Computed values

SevenNet-l3i5 (machine-learned potential) run on orthorhombic Mg3Mo2WRh6 [Cmmm, no. 65] finished: K0 = 140 GPa
HSE06 run on orthorhombic TiMo2TaSi4 [Pmm2, no. 25] finished: lowest optical phonon frequency at Γ (imaginary shown as negative) = 85.83 cm-1
r2SCAN run on tetragonal Hf4MoPd [P4/mmm, no. 123], same cell size and shape as Ti4MoPd finished: DOS near EF (about ±0.2 eV) = 0.873 states/eV per atom, Drude ħω_p (rms average over x, y and z) = 5.287 eV, Drude plasma frequency for light polarized in the basal plane = 5.685 eV, c-axis unscreened plasma energy = 4.384 eV, orientation-averaged ρλ product = 8.230 10⁻¹⁶ Ω m², basal-plane ρλ = 7.017 10⁻¹⁶ Ω m²
PBEsol run on trigonal InGa2PSb2 [P3m1, no. 156] finished: mean atomic volume = 27.5 Å3/atom
LDA run on tetragonal NbPtAl2 [P4/mmm, no. 123] finished: DOS near EF (about ±0.2 eV) = 0.473 states/eV per atom, mean magnitude of the group velocity on the Fermi surface = 4.210 10⁵ m/s
mBJ run on tetragonal ScGe2NbO8 [I-4m2, no. 119] (remark: doubtful) finished: electron effective mass m* = 3.21 m0
PBEsol run on orthorhombic dinickel silicide [Pmmn, no. 59] finished: DOS near EF (about ±0.2 eV) = 0.421 states/eV per atom, Drude ħω_p (rms average over x, y and z) = 4.269 eV, orientation-averaged ρλ product = 12.66 10⁻¹⁶ Ω m² [lab value: Ni2Si (Pnma): plasma energy 2.4 eV (optical)]
DD-PBE0 run on ScAlCO [P63mc] finished: calculated bandgap energy = 2.02 eV